Computed values

Within r2SCAN with semicore states, a Zn atom (bonded to 5 O at 1.95 to 2.38 Å) in amorphous multicomponent oxide with In, Ga and Zn cations in a mole ratio of 5:1:6 (defect-free, quenched sample 7) (remark: such values missed their lab check; a learned potential made the glass) is found to have a ⁶⁷Zn NMR quadrupolar coupling parameter C_Q of -14.2 MHz.
A Zn atom (bonded to 5 O; to 4 O without the defect; 2.51 Å from the defect) at interstitial H (charge -1; as a hydroxyl; nearest metals Ga at 2.4 Å, Zn at 2.5 Å, Zn at 2.5 Å, Ga at 2.6 Å and Ga at 2.7 Å) in amorphous Ga-Zn oxide (Ga:Zn = 5:1) was studied in LAK on r2SCAN geometries (remark: such values missed their lab check; a learned potential made the glass; metals trap two of the electrons; includes a lasting rearrangement of the glass), where its ⁶⁷Zn NMR quadrupolar coupling parameter C_Q equals -26.9 MHz.
Within LAK on r2SCAN geometries, a Zn atom (bonded to 4 O; 3.70 Å from the defect) at an O vacancy holding two H (charge +2; as one H on metal and a hydroxyl; the missing O was bonded to 2 Ga and 1 Zn; nearest metals Ga at 1.5 Å, Zn at 2.4 Å, Ga at 2.5 Å, Zn at 3.1 Å and Zn at 3.3 Å) in amorphous Ga-Zn oxide (Ga:Zn = 1:1) (remark: such values missed their lab check; a learned potential made the glass; the sign means little, as η is near 1) is found to have a ⁶⁷Zn NMR quadrupolar coupling parameter C_Q of 19.8 MHz.
A Zn atom (bonded to 4 O; 3.66 Å from the defect) at an O vacancy (charge 0; the missing O was bonded to 1 Ga and 3 Zn; nearest metals Ga at 1.5 Å, Zn at 1.6 Å, Zn at 2.7 Å, Zn at 2.8 Å and Zn at 3.1 Å) in non-crystalline Ga-Zn oxide of metal composition Ga:Zn = 1:5 was studied in LAK on r2SCAN geometries (remark: such values missed their lab check; a learned potential made the glass), where its ⁶⁷Zn NMR quadrupolar coupling parameter C_Q equals 17.7 MHz.